First-principles data

| compound | space group | case | functional | remark | result |
|---|---|---|---|---|---|
| InGaZnO4 in the amorphous state | - | O atom (bonded to 1 In, 1 Ga and 1 Zn; 2.68 Å from the defect) at an O vacancy with one H 2.4 Å away (charge -1; as H on metal; the missing O was bonded to 3 In and 1 Ga; the metals nearest to the vacant site are Ga at 1.4 Å, In at 1.9 Å, In at 2.1 Å, In at 2.5 Å and Ga at 3.4 Å) | DFT-r2SCAN | not checked against measurements; a learned potential made the glass; it may ionize in a larger cell; metals trap two of the electrons, and in HSE06 such forms are almost never as stable as charge +1; without the cell's charged background, about 0.2 eV higher per unit of positive charge; with the core hole its sign may differ | initial-state oxygen 1s core-electron binding energy minus its mean value in the film without defects -0.14 eV; O 1s binding energy shift without final-state effects, relative to the same atom in the absence of the defect -0.19 eV |
| MgO | - | B_Mg-Ti_Mg, charge +1, C1 symmetry, local vibrational mode: the 4th highest of 4 | DFT-r2SCAN | its lab check passed, but had no case like this | ¹¹B→¹⁰B isotope shift of the harmonic frequency for the defect's B atom 20.7 1/cm |
| second intermediate in the aqueous cleavage of the Ge-Si bond of Ge(OH)2-Si on an edge of a ten-atom cage cut from silicon and capped with H, as on a (100) face, with Si elsewhere (a cluster model of SiGe) by OH⁻ | - | 3 further explicit waters, etchant at 1 mol/L, associative path; at this point: with the bond broken and a new group on the center | B3LYP-D4/C-PCM | - | Ge–Si distance to the leaving group 4.311 Å |
| a-HfO2/a-InGa3Zn2O8 stack | - | O atom (bonded to 1 Zn at 2.08 Å, 1 Hf at 2.15 Å and 1 In at 2.20 Å; 4.5 Å from the defect's centre; 1.9 Å into the amorphous InGa3Zn2O8 from the interface) at an O vacancy (charge +2; 2.0 Å into the amorphous HfO2 from the interface) in a stack | r2SCAN ΔSCF on HSE06 geometries | atoms' shifts narrowly missed their lab check; one small model of the interface | defect-induced shift in the O 1s binding energy of the same atom 0.58 eV |
| GeS2 in the amorphous state | - | reaction Ge-S + H2 → Ge-H + H-S of one molecule with one Ge-S bond, transition-state structure at one low-product-energy Ge–S bond of 2.14 Å, attacked Ge with 3 S neighbours, leaving S with 2 Ge neighbours, bond angle 104° to it at the leaving S | r2SCAN+rVV10 | a learned potential made the glass; the attacked bond doesn't fully break | partial-Hessian imaginary frequency (remaining host atoms fixed) 1276 1/cm; r(Ge_attacked–S_leaving) 2.28 Å; internuclear distance r between the target germanium and the molecule's hydrogen atom that attacks it 1.70 Å; distance between the attacking H of the molecule and the transferred H 1.04 Å; S(leaving)–H(transferred) distance 1.80 Å |
| 4H-SiC(11-20) with an overlayer of SiO2 | - | Si atom (bonded to 3 O at 1.59 to 1.63 Å and 1 Si at 2.39 Å; 1.1 Å from the defect's centre; 4.2 Å into the amorphous SiO2 from the interface) at an O vacancy (charge 0; 3.1 Å into the amorphous SiO2 from the interface) in a stack | DFT-HSE06 | one small model of the interface | IAO partial charge on Si in the ground state 1.48 e |
| Nb_5 cluster on the bare CoSi2(111) surface, Si-Co-Si trilayer termination | - | lowest total energy among the structures sampled, no cluster-surface reaction | RPBE | the same calculation in r2SCAN+rVV10 missed its lab check; a larger cell may hold a lower, longer shape; rests on an intact structure that is metastable against reacting with the surface | per-atom dissociation energy of the supported cluster into isolated adatoms -0.87 eV; reaction energy for cluster(N) → cluster(N−1) + isolated adatom, all adsorbed -0.98 eV; formation energy per metal atom (reference: bulk metal) 0.42 eV; E_bind per atom, free-atom reference (positive = stable) 5.97 eV; energy to split into supported clusters of 3 and 2 atoms -0.06 eV |
| pristine tantalum (110) substrate | - | C atom (bonded to O and Mo, and to 3 Ta of the surface; one of 4 alike) of intact adsorbed Mo(CO)6, adsorbed at an areal density of 0.81/nm² | r2SCAN ΔSCF on r2SCAN+rVV10 geometries | its lab check passed, but had no case like this | C 1s binding energy (referenced to the Fermi level, calibrated to one measured line) 284.17 eV |
| initially bare ZrN(100), after adsorbing 9.5 O per nm² | - | 0.84 nm² cell | r2SCAN+rVV10 | a rebuilt layer, which a real surface needn't reach; the slab may be too thin | mean Bader charge before modification of surface Zr bonded to 3 O of the added atoms 1.99 e; Q_Bader (mean, after modification) of surface Zr bonded to 3 added O 2.49 e; mean d(Zr–N) of intact back bonds, pre-modification, surface Zr receiving 3 added O 2.293 Å; mean interatomic distance along intact Zr–N back bonds in the modified surface, for surface Zr binding 3 added O 2.272 Å |
| amorphous Ga-Zn oxide (Ga:Zn = 1:2) | - | O atom (bonded to 4 Zn; 3.13 Å from the defect) at an O vacancy (charge 0; the missing O was bonded to 2 Ga and 2 Zn; nearest metals Ga at 1.5 Å, Zn at 1.5 Å, Ga at 1.9 Å, Zn at 2.9 Å and Ga at 3.5 Å) | DFT-r2SCAN | such values missed their lab check; a learned potential made the glass | nuclear quadrupole coupling constant C_Q of ¹⁷O -2.60 MHz; electric-field-gradient (EFG) asymmetry η 0.88 |
| quartz (SiO2) | P3221, trigonal | Ge_Si-Zr_Si, net spin moment: 0 μB for charge 0, 1 μB for charge -1 | r2SCAN + one-dimensional multiphonon theory with HSE06 coupling | the same atoms are lower as another defect; the pair isn't bound at some charges; one vibration describes it poorly; other routes probably dominate; such values missed their lab check badly, and real capture can be far faster | direct multiphonon-emission cross section for valence-band hole capture at 300 K, q = -1 1.4e-24 cm² |
| TiSi2 | Cmcm | C migration by the interstitial mechanism, in the fastest direction, along [001] | r2SCAN+rVV10 + harmonic transition-state theory on rescaled r2SCAN geometries and vibrations | not checked against measurements; most of the impurity would be trapped at vacancies, so a measured diffusivity would be lower | log10 of the diffusion coefficient in m²/s at 100 °C -28.7; log10 of the diffusion coefficient in m²/s at 400 °C -18.4; log10 of the diffusion coefficient in m²/s at 800 °C -13.7; Arrhenius activation energy Ea of diffusion at 400 °C 1.69 eV; log10 of the diffusion pre-exponential factor D0 (m²/s) at 400 °C -5.7 |
| 4H-SiC | P63mc | B on Si's site next to F on C's site, 4H polytype, charge +1, spin 1/2, on the hexagonal site of Si and the quasi-cubic site of C, about C1 symmetry, nucleus: F with 2 Si at 1.83 to 1.85 Å, part of the defect, 2.57 Å from the atom with the most spin | DFT-HSE06 | this charge is never the stable one; in a test radical the isotropic part was over 25% off the all-electron value | smallest-magnitude ¹⁹F HFC tensor principal component 1398 MHz; intermediate-magnitude principal value of the ¹⁹F hyperfine tensor 1405 MHz; largest-magnitude principal value of the ¹⁹F hyperfine tensor 1555 MHz; core spin-polarization component of the ¹⁹F isotropic HFCC -3.28 MHz |
| gaseous AlFI2 | - | name: fluorodiiodoaluminium | binary-encounter-Bethe (BEB) theory on G0W0 levels//ωB97X-D3(BJ) | this method missed its lab check | σ_max (total electron-impact ionization) 13.9 Å² |
| α-Al2O3 | R-3c, rhombohedral | Ba_Al defect | DD-RSH-CAM | this charge state isn't settled | Ba–O nearest-neighbour bond length for charge +3 2.17 Å; Δr(Ba) from the lattice site, q = +3 0.69 Å |
| cubic ScAl3 | Pm-3m, cubic | vacancy-mediated migration of Hf, begun from Hf on an Al site and an Al vacancy, lowest pair configuration with Hf relocated to an Sc site | optB86b-vdW on r2SCAN geometries | not checked against measurements; the host rearranges differently round the pair and the lone vacancy | solute–vacancy binding energy (positive = attractive) 0.29 eV |
| GaAs | F-43m | As vacancy at the As core of the Frank partial of vacancy type, Burgers vector 1/3⟨111⟩, line along ⟨110⟩, fault plane (111), lowest core structure found, one defect per 16.0 Å of line | HSE06 on r2SCAN geometries | the same calculation in r2SCAN missed its lab check in Si; includes the potential of a charged line, which depends on the cell; may include the metastable core's own relaxation | dislocation binding energy of the defect with charge +1, positive if attractive 2.92 eV; dislocation binding energy of the defect with charge -1, positive if attractive 2.84 eV |
| NH3 adsorbed on Ir(100) | - | - | r2SCAN+rVV10//rev-vdW-DF2 | the same calculation in rev-vdW-DF2 missed its lab check on binding energies | adsorption free energy in the harmonic approximation at 200 °C and 10 Pa -0.42 eV; adsorption free energy in the harmonic approximation at 300 °C and 10 Pa -0.20 eV; adsorption free energy in the harmonic approximation at 400 °C and 10 Pa 0.02 eV |
| second transition state in the aqueous cleavage of the Si-N bond of Si(NHSiH3)2(NH2)-NH2 (a cluster model of silicon nitride) by two HF | - | 3 further explicit waters, etchant at 1 mol/L, its parts already together, associative path; at this point: 2 H transfers | B3LYP-D4/C-PCM | - | Si–N distance to the leaving group 1.976 Å; magnitude of the unstable-mode frequency 916 1/cm |
| reaction Ru(C6H6)(tmm)* → Ru(cyclo[CCHCHCHCHCH])(tmm)* + H* on Ru(0001) precovered with 10.1 O per nm² | - | 1.59 nm² cell, tmm: trimethylenemethane | harmonic transition-state theory on r2SCAN+rVV10//rev-vdW-DF2 | the same calculation in rev-vdW-DF2 missed its lab check on clean surfaces' barriers; may be too fast, as any rise to the separated fragments isn't counted | log10(kf/s⁻¹) at 200 °C 4.0; log10(kf/s⁻¹) at 300 °C 5.6; log10(kf/s⁻¹) at 400 °C 6.8 |
| first transition state in the aqueous cleavage of the B-O bond of B(OH)2-OSi(OH)3 (a cluster model of borosilicate glass) by F⁻ | - | 4 further explicit waters, etchant at 1 mol/L, associative path; at this point: B-F forms | B3LYP-D4/C-PCM | - | B–O distance to the leaving group 1.408 Å; magnitude of the unstable-mode frequency 228 1/cm; forming B–F bond distance 1.879 Å; ∠(incoming group···central atom–leaving group) 100 deg |
| Sr5Ti4O13 in the Ruddlesden-Popper structure with lanthanum on strontium sites and aluminum on titanium sites (1 La and 1 Al in 2 formula units) | - | minimum-energy arrangement found, unstressed, SG P1, Ruddlesden-Popper parent axes a ≤ b, single domain, T = 0 K, fixed strain | DFT-PBEsol | the same calculation in r2SCAN+rVV10 missed its lab check; functionals disagree on whether it's polar; the cell is polar, so this may be a frozen ferroelectric's response | average total (electronic + ionic) dielectric constant 143; static dielectric constant ε0 in the a direction 165; zero-frequency dielectric constant for E ∥ b 228; εc(0) 36.8 |
| zinc cluster (n = 4) on a bare InP(110) substrate | - | lowest total energy among the structures sampled, no cluster-surface reaction | rev-vdW-DF2 | the same calculation in r2SCAN+rVV10 missed its lab check; the intact adatom is only metastable; the flat form isn't level | per-atom dissociation energy of the supported cluster into isolated adatoms -0.02 eV |
| ZrHfO4 | Pc, monoclinic | Ga_Hf-Si_Hf, polar orthorhombic phase, Hf and Zr in alternate (001) planes, charge 0, spin 1/2, about C1 symmetry, nucleus: Zr with 7 O at 2.01 to 2.39 Å, 2.39 Å from the atom with the most spin | DD-PBE0 on HSE06 geometries | a lower, rearranged state exists | quadrupole interaction constant eQV_zz/h for zirconium-91 -56.4 MHz; spin density integrated over the atom's Voronoi cell -0.004 electrons |
| Lu2Ni2Al | Immm | - | r2SCAN + SOC | not checked against measurements | SF, summed over both spins 22.1 Å⁻²; mean Fermi velocity vF 5.16 ×10⁵ m/s; N(EF) 0.514 states/(eV atom) |
| the transition state in the aqueous oxidation of the Ge-Ge bond of GeH2(GeH3)-GeH3 (a cluster model of germanium) by H2O2 | - | no further explicit waters, etchant at 1 mol/L, one-step oxidation; at this point: 2 Ge-O bonds form, Ge-Ge breaks, O-O breaks and H transfer | ωB97M-V/SMD//B3LYP-D4 | a closed shell was kept, though an open one is lower; probably too high, as this functional overestimates saddles with a long O-O bond | Ge(central)–Ge(leaving) Wiberg index 0.62; intrinsic atomic orbital partial charge on the central germanium atom 0.28 e; leaving Ge atom charge (IAO) 0.42 e; Ge-O WBO (bond being formed) 0.27 |
| cubic Al2Au | Fm-3m, cubic | vacancy-mediated migration of Nb, occupying the Al lattice site, associated with a missing Al atom | DFT-r2SCAN | not checked against measurements | solute–vacancy binding energy (positive = attractive) 0.49 eV |
| fifth transition state in the aqueous cleavage of the Si-Si bond of SiH(NH2)2-SiH3 (a cluster model of silicon-rich nitride) by HF | - | 3 further explicit waters, etchant at 1 mol/L, associative path; at this point: H transfer | ωB97M-V/SMD//B3LYP-D4 | - | intrinsic atomic orbital partial charge on the central silicon atom 1.64 e; leaving Si atom charge (IAO) -0.07 e |
| Zn diffusion along the coincidence interface of Cu(001) with TiN(001) | - | 13:9 supercell match, relative rotation 33.7°, with the strain (1.5% and 1.5%) applied to TiN | RPBE | the same calculation in r2SCAN missed its lab check; an idealized interface | relative energy of substitutional Zn, referenced to the most stable Zn state there 0.00 eV; energy of substitutional Zn paired with an Cu-site vacancy, relative to the lowest-energy Zn state there 0.30 eV; ΔE of the Zn interstitial or interstitialcy vs. the most stable Zn configuration there 0.30 eV |
| the reaction Ni(CH2CHCH2)2* → Ni(CH2CHCH2)(CH2CHCH)* + H* on Al/Ni-terminated NiAl(110) precovered with 2.1 CH3CH(CH2)CH3 per nm² | - | 0.94 nm² cell | harmonic transition-state theory on RPBE//rev-vdW-DF2 | may be too fast, as any rise to the separated fragments isn't counted | log10 of the unblocked reaction probability per gas-surface encounter at 300 °C (no blocking by the layer) -19.2 |
| CuAu-I ordered GaInAs2 | - | Se_As-V_As, alloy with ordered site occupancies, in the most stable geometry found along its diffusion pathway | DFT-r2SCAN | the pair may not be bound; a rival form or path lies close; not checked against measurements | P_min (q = +2, EF at VBM), lowest principal value of the elastic dipole tensor Pij (P > 0 for expansion) -6.6 eV; median eigenvalue of Pij for q = +2 and EF = Ev (positive = lattice expansion) -3.0 eV; highest elastic dipole principal value for the defect with charge +2, Fermi level at the top of the valence band (expansion positive) 6.0 eV |
| GaN | - | Cd_Ga-Zn_Ga, energetically preferred configuration in each charge state | DD-r2SCAN | the pair may not be bound; not checked against measurements | P_min (q = -2, EF at VBM), lowest principal value of the elastic dipole tensor Pij (P > 0 for expansion) 12.8 eV; median eigenvalue of Pij for q = -2 and EF = Ev (positive = lattice expansion) 13.0 eV; highest elastic dipole principal value for the defect with charge -2, Fermi level at the top of the valence band (expansion positive) 17.6 eV |